DFT results

BaF₂(111) deposited on CuPN₂(100)
functional: r²SCAN+rVV10 with HSE06 band edges
valence-band offset (film minus the substrate): -3.61 eV
conduction-band offset (film minus the substrate): 1.94 eV

In/Ge(111) Schottky junction
functional: r2SCAN meta-GGA
interface energy E_int: 0.305 J m-2

monolayer PdSe2 on TiTe2
functional: r²SCAN+rVV10 with HSE06 band edges
remark: this method failed a lab check: a barrier's change between two contacts, against spectra
electron injection barrier: 1.27 eV
hole injection barrier: 0.978 eV

CuAu(101)/SrMoO₄(001) (scheelite structure)
functional: r²SCAN+rVV10
remark: this method failed a lab check: a work of adhesion's change between two substrates
ideal work of separation: 0.540 J m-2
effective work of adhesion min(W_sep, 2γ_metal): 0.536 J m-2
θ_c: 128 deg

rhombohedral Al₂O₃(01-12) deposited on AlN(10-10)
functional: r²SCAN+rVV10 with HSE06 band edges
valence-band offset (film minus the substrate): -1.45 eV
conduction-band offset (film minus the substrate): 1.10 eV

Ga2GeSe (space group I-42d)
functional: DD-RSH-CAM with spin-orbit coupling
theoretical minimum direct energy gap less the fundamental gap with the dielectric-dependent range-separated hybrid DD-RSH-CAM: 0.00 eV

film of LaSe(100) on BeSiN₂(010)
functional: r²SCAN+rVV10
remark: this method failed a lab check: work of separation
ideal work of separation: 1.64 J m-2

P42/mnm TiO2(110) on Pbcn MgTe2O5(110)
functional: r²SCAN+rVV10
ideal work of separation: 0.679 J m-2
shortest nearest-neighbor distance across the interface: 1.95 Å
dipole potential step across the interface: 0.392 eV